DFT results

Crystal & Symmetry & Case & Method & Remark & Average electron effective mass [m0] \\
\hline
SrGeN2 & P21/c & - & r²SCAN+SOC & - & 0.32 \\
InGa3Se4 & P2/m & - & r²SCAN+D4 & - & 0.15 \\
ordered Cs$_{0.5}$RbKLi$_{0.5}$Bi & R$\bar{3}$m & - & TPSS & - & 0.10 \\
Au1 La1 S1 Sr1 Te2 & Cmcm & - & r²SCAN+SOC & doubtful & 0.44 \\
MgP2 & Pna21 & - & TASK & - & 0.53 \\
Ag1 As2 K2 Li1 Rb2 & P$\bar{1}$ & - & WC & - & 0.24 \\
orthorhombic AgCNS & Pnnm & - & r2SCAN & - & 0.81 \\
Ag1 Au1 Ba4 F2 O4 & C2/m & - & AM05 & doubtful & 1.04 \\
MgCdSe2 & I-42d & - & r2SCAN & - & 0.18 \\
As1 O8 Sc2 V1 & I$\bar{4}$m2 & - & r2SCAN & - & 1.84 \\
Cd1 P1 S1 Se2 & C2/m & - & r²SCAN+D3(BJ) & - & 0.25 \\
Cl6 Cs1 V1 & F$\bar{4}$3m & - & PBEsol & - & 2.25 \\
F9 Ga1 Sc2 & P$\bar{3}$m1 & - & TASK & doubtful & 5.57 \\
Ag2 Cd1 Ge1 S3 Te1 & P1 & - & mTASK & - & 0.21 \\
Ge6 Se8 Sn1 & R$\bar{3}$ & 2D sheet, 1 monolayer & r²SCAN+rVV10 & - & 0.38 \\
CsPdBr3 & C2/c & - & r2SCAN & - & 0.86 \\
Ag3 Fr4 Na1 S4 & C2/m & - & HSE06 & - & 0.47 \\
ordered Cs$_{0.5}$Rb$_{1.5}$Cd$_2$OSe$_2$ & P1 & - & PBEsol & - & 0.20 \\
ordered Ba$_4$Si$_{0.5}$Ge$_{0.5}$Br$_4$ & P$\bar{1}$ & - & PBEsol+D3(BJ) & - & 0.54 \\
Al3 C3 Ga1 & Pm & - & PBEsol+D3(BJ) & doubtful & 0.32 \\
InGaS3 & Cmc21 & sheet, 2 layers & r²SCAN+D3(BJ) & - & 0.30 \\
ordered Ca$_2$NBr$_{0.5}$I$_{0.5}$ & R$\bar{3}$m & - & r²SCAN+rVV10+SOC & - & 0.58 \\
LiBeAs & P63mc & - & EV93 & - & 0.41 \\
ordered Sr$_{0.5}$Ca$_{0.5}$I$_2$ & P2/m & 2D sheet, 2-layer stack & HSE06+D3 & doubtful & 0.52 \\
Ba1 Cu1 Sc1 Se3 & P2$_1$/m & - & AM05 & - & 0.57 \\
SnPb2P2Se6 & P3 & - & PBEsol & doubtful: the gap is so narrow that the bands may be inverted & 0.38 \\
H4 Lu1 O4 Sc3 Se4 & Cm & - & BEEF-vdW & - & 1.26 \\
Cd1 Li1 Rb1 S2 & C2/m & - & r2SCAN & - & 0.29 \\
Al1 Co2 Sb1 Ta2 & I$\bar{4}$2d & - & r²SCAN+rVV10 & doubtful & 1.22 \\
ordered Sc$_2$Te$_{0.5}$Se$_{2.5}$ & C2 & - & OFR2 & - & 1.27 \\
As4 Be1 Sn2 Zn1 & I$\bar{4}$ & - & LDA & doubtful: the gap is so narrow that the bands may be inverted & 0.02 \\
As2 B1 Ga2 Sb1 & Imm2 & - & BLYP & - & 0.16 \\